Calculated properties

Calculations on gaseous Zr(MeCp)(OMe) (name: methoxo(methylcyclopentadienyl)zirconium) with ωB97M-V//ωB97X-D3(BJ) (remark: a ground state's spin is unsure) yield an anion energy change on optimisation from the neutral molecule's geometry of -0.30 eV.